At the PBE level, Pb2ZrRuO6 [R3m] shows a lattice constant a of 5.763 Å, a length of lattice vector c of 14.28 Å, a D<sub>calc</sub> of 8.520 g/cm³, a ⟨d<sub>NN</sub>⟩ of 2.126 Å and an average distance between Pb and its 3 nearest neighbours of 2.614 Å. At the rev-vdW-DF2 level, an atomically thin sheet of GeBiSbSe<sub>4</sub> (two layers, parallel, Se over a deeper Se) shows a lattice constant a of 4.045 Å, a ⟨d<sub>NN</sub>⟩ of 2.808 Å, a thickness d from the bottommost to the topmost atom of 23.74 Å and a centre-to-centre interlayer spacing of 13.19 Å. According to PBE+D3(BJ), a sheet of Sb2SeTe2 (two layers, parallel, Se over a deeper Te) has a lattice constant a of 4.175 Å, a ⟨d<sub>NN</sub>⟩ of 2.952 Å, a thickness d from the bottommost to the topmost atom of 17.03 Å and a centre-to-centre interlayer spacing of 9.779 Å. In the lab, Al4Ba (I4/mmm) shows a = 4.566 Å (Al4Ba type) and a density of 3.54 g/cm³ (X-ray density). According to PBEsol, Al<sub>4</sub>Ba [I4/mmm] has a lattice constant a of 4.527 Å, a length of lattice vector c of 11.24 Å, a D<sub>calc</sub> of 3.534 g/cm³, a ⟨d<sub>NN</sub>⟩ of 2.840 Å and an average distance between Ba and its 16 nearest neighbours of 3.538 Å. At the rev-vdW-DF2 level, a sheet of PbCl2 shows a lattice constant a of 4.304 Å, a ⟨d<sub>NN</sub>⟩ of 2.920 Å and a thickness d from the bottommost to the topmost atom of 3.067 Å. According to PBE+D3(BJ), an atomically thin sheet of WSeTe (two layers, turned 180°, Te over a hollow) has a lattice constant a of 3.390 Å, a ⟨d<sub>NN</sub>⟩ of 2.603 Å, a thickness d from the bottommost to the topmost atom of 10.28 Å and a centre-to-centre interlayer spacing of 6.766 Å. At the rev-vdW-DF2 level, an atomically thin sheet of MoTe<sub>2</sub> (two layers, parallel, Te over a hollow) shows a lattice constant a of 3.534 Å, a ⟨d<sub>NN</sub>⟩ of 2.730 Å, a thickness d from the bottommost to the topmost atom of 10.67 Å and a centre-to-centre interlayer spacing of 7.044 Å. According to PBE, GaInPAs [Pmm2] has a lattice constant a of 4.111 Å, a lattice parameter b of 4.138 Å, a length of lattice vector c of 5.880 Å, a D<sub>calc</sub> of 4.821 g/cm³, a ⟨d<sub>NN</sub>⟩ of 2.486 Å and an average distance between As and its 4 nearest neighbours of 2.565 Å. According to PBE, Cd2AsCl [P3m1] has a lattice constant a of 4.495 Å, a length of lattice vector c of 7.073 Å, a D<sub>calc</sub> of 4.498 g/cm³, a ⟨d<sub>NN</sub>⟩ of 2.641 Å and an average distance between As and its 4 nearest neighbours of 2.594 Å. According to rev-vdW-DF2, an atomically thin sheet of C (two layers, parallel, C over a hollow) has a lattice constant a of 2.468 Å, a ⟨d<sub>NN</sub>⟩ of 1.425 Å, a thickness d from the bottommost to the topmost atom of 3.364 Å and a centre-to-centre interlayer spacing of 3.363 Å. At the PBE level, CuAu-ordered Ga2AsP [P-4m2] shows a lattice constant a of 3.977 Å, a length of lattice vector c of 5.624 Å, a D<sub>calc</sub> of 4.580 g/cm³, a ⟨d<sub>NN</sub>⟩ of 2.421 Å and an average distance between Ga and its 4 nearest neighbours of 2.436 Å. At the r²SCAN+rVV10 level, a sheet of WS2 (two layers, parallel, S over a hollow) shows a lattice constant a of 3.174 Å, a ⟨d<sub>NN</sub>⟩ of 2.408 Å, a thickness d from the bottommost to the topmost atom of 9.403 Å and a centre-to-centre interlayer spacing of 6.277 Å. At the PBE+D3(BJ) level, an atomically thin sheet of InAuSe<sub>2</sub> (two layers, turned 180°, Au over Au) shows a lattice constant a of 4.320 Å, a ⟨d<sub>NN</sub>⟩ of 2.580 Å, a thickness d from the bottommost to the topmost atom of 10.87 Å and a centre-to-centre interlayer spacing of 7.173 Å. According to PBE+D3(BJ), an atomically thin sheet of Y<sub>2</sub>Te<sub>2</sub>Se has a lattice constant a of 4.202 Å, a ⟨d<sub>NN</sub>⟩ of 2.962 Å and a thickness d from the bottommost to the topmost atom of 6.936 Å. According to PBEsol, Fe<sub>2</sub>SbTe [P-6m2] has a lattice constant a of 3.967 Å, a length of lattice vector c of 4.943 Å, a D<sub>calc</sub> of 8.898 g/cm³, a ⟨d<sub>NN</sub>⟩ of 2.534 Å and an average distance between Te and its 6 nearest neighbours of 2.601 Å. According to PBEsol, SnCsBrI<sub>2</sub> perovskite [P4/mmm] has a lattice constant a of 6.180 Å, a length of lattice vector c of 5.752 Å, a D<sub>calc</sub> of 4.424 g/cm³, a ⟨d<sub>NN</sub>⟩ of 3.231 Å and an average distance between I and its 2 nearest neighbours of 3.090 Å. At the PBE+D3(BJ) level, an atomically thin sheet of PbI<sub>2</sub> (two layers, parallel, I over I) shows a lattice constant a of 4.535 Å, a ⟨d<sub>NN</sub>⟩ of 3.241 Å, a thickness d from the bottommost to the topmost atom of 11.70 Å and a centre-to-centre interlayer spacing of 7.881 Å. According to PBE+D3(BJ), an atomically thin sheet of In<sub>2</sub>SeS (two layers, turned 180°, Se over a hollow) has a lattice constant a of 3.954 Å, a ⟨d<sub>NN</sub>⟩ of 2.599 Å, a thickness d from the bottommost to the topmost atom of 13.42 Å and a centre-to-centre interlayer spacing of 8.143 Å. According to PBE+D3(BJ), ZrTiS4 [P-3m1] has a lattice constant a of 3.509 Å, a length of lattice vector c of 11.23 Å, a D<sub>calc</sub> of 3.706 g/cm³, a ⟨d<sub>NN</sub>⟩ of 2.488 Å and an average distance between S and its 3 nearest neighbours of 2.488 Å. According to PBEsol, NiPdGe<sub>2</sub> [Pmc2<sub>1</sub>] has a lattice constant a of 3.457 Å, a lattice parameter b of 6.009 Å, a length of lattice vector c of 5.565 Å, a D<sub>calc</sub> of 8.916 g/cm³, a ⟨d<sub>NN</sub>⟩ of 2.392 Å and an average distance between Ni and its 6 nearest neighbours of 2.419 Å. In experiments on NbYO4 (β-fergusonite, C2/c), the density is 5.57 g/cm³ (calculated from cell). At the PBEsol level, NbYO<sub>4</sub> [I-4m2] shows a lattice constant a of 3.987 Å, a length of lattice vector c of 10.90 Å, a D<sub>calc</sub> of 4.709 g/cm³, a ⟨d<sub>NN</sub>⟩ of 2.003 Å and an average distance between Nb and its 6 nearest neighbours of 1.993 Å. At the PBE+D3(BJ) level, an atomically thin sheet of InSbSeTe<sub>2</sub> (two layers, parallel, Te over In) shows a lattice constant a of 4.174 Å, a ⟨d<sub>NN</sub>⟩ of 2.931 Å, a thickness d from the bottommost to the topmost atom of 16.58 Å and a centre-to-centre interlayer spacing of 9.773 Å. In experiments on Ni3Mo (Pmmn), a = 5.06 Å (oP8, on the paper's own axes). At the PBEsol level, D0a Ni<sub>3</sub>Mo shows a lattice constant a of 4.179 Å, a lattice parameter b of 4.964 Å, a length of lattice vector c of 4.405 Å, a D<sub>calc</sub> of 9.886 g/cm³, a ⟨d<sub>NN</sub>⟩ of 2.475 Å and an average distance between Mo and its 12 nearest neighbours of 2.532 Å. According to PBEsol, GaAlN2 [Pmc21] has a lattice constant a of 3.148 Å, a lattice parameter b of 5.441 Å, a length of lattice vector c of 5.097 Å, a D<sub>calc</sub> of 4.745 g/cm³, a ⟨d<sub>NN</sub>⟩ of 1.905 Å and an average distance between Ga and its 4 nearest neighbours of 1.948 Å. According to rev-vdW-DF2, an atomically thin sheet of GeSb<sub>2</sub>Se<sub>4</sub> (two layers, turned 180°, Se over Se) has a lattice constant a of 3.992 Å, a ⟨d<sub>NN</sub>⟩ of 2.786 Å, a thickness d from the bottommost to the topmost atom of 24.65 Å and a centre-to-centre interlayer spacing of 14.14 Å. At the LDA level, PtAu [P-6m2] shows a lattice constant a of 2.765 Å, a length of lattice vector c of 4.760 Å, a D<sub>calc</sub> of 20.66 g/cm³, a ⟨d<sub>NN</sub>⟩ of 2.765 Å and an average distance between Pt and its 12 nearest neighbours of 2.815 Å. As measured, NbNaO3 (lueshite, Pbcm) has a density of 4.44 g/cm³. At the r2SCAN level, NbNaO<sub>3</sub> [Amm2] shows a lattice constant a of 3.911 Å, a lattice parameter b of 5.604 Å, a length of lattice vector c of 5.674 Å, a D<sub>calc</sub> of 4.377 g/cm³, a ⟨d<sub>NN</sub>⟩ of 2.005 Å and an average distance between Nb and its 6 nearest neighbours of 1.990 Å. When TiO2 (P42/mnm) is measured, a = 4.584, c = 2.953 Å (rutile) and the density is 4.3 g/cm³ (rutile, specific gravity). According to PBEsol, rutile TiO<sub>2</sub> has a lattice constant a of 4.594 Å, a length of lattice vector c of 2.943 Å, a D<sub>calc</sub> of 4.271 g/cm³, a ⟨d<sub>NN</sub>⟩ of 1.944 Å and an average distance between Ti and its 6 nearest neighbours of 1.955 Å. As measured, ZnSe (P63mc) has a = 3.98, c = 6.53 Å (wurtzite) and a density of 5.26 g/cm³ (wurtzite, 300 K). At the PBEsol level, 2H-ZnSe shows a lattice constant a of 3.980 Å, a length of lattice vector c of 6.540 Å, a D<sub>calc</sub> of 5.345 g/cm³, a ⟨d<sub>NN</sub>⟩ of 2.441 Å and an average distance between Zn and its 4 nearest neighbours of 2.442 Å. At the PBEsol level, KLaTi2O6 [Pmm2] shows a lattice constant a of 3.887 Å, a lattice parameter b of 7.805 Å, a length of lattice vector c of 3.887 Å, a D<sub>calc</sub> of 5.207 g/cm³, a ⟨d<sub>NN</sub>⟩ of 2.086 Å and an average distance between Ti and its 6 nearest neighbours of 1.954 Å. According to PBE+D3(BJ), an atomically thin sheet of Cd<sub>2</sub>PCl (two layers, turned 180°, Cd over Cl) has a lattice constant a of 4.307 Å, a ⟨d<sub>NN</sub>⟩ of 2.547 Å, a thickness d from the bottommost to the topmost atom of 10.73 Å and a centre-to-centre interlayer spacing of 6.926 Å. At the PBE+D3(BJ) level, a sheet of InGaSSe (two layers, parallel, Se over Ga) shows a lattice constant a of 3.801 Å, a ⟨d<sub>NN</sub>⟩ of 2.513 Å, a thickness d from the bottommost to the topmost atom of 13.13 Å and a centre-to-centre interlayer spacing of 8.086 Å.